At the PBEsol level, C diffusion along the coincident-site Mo(110)/TiN(111) heterointerface (Ti-terminated TiN) (coincidence-site match of 14:13 surface cells, θ = 0.8°, TiN strain 0.2%, -2.7%) (remark: the same calculation in r2SCAN missed its lab check; an idealized interface) shows an interstitial C E_m ∥ [1̄11] of 2.39 eV and an interstitial C E_m ∥ [11̄2] of 2.39 eV.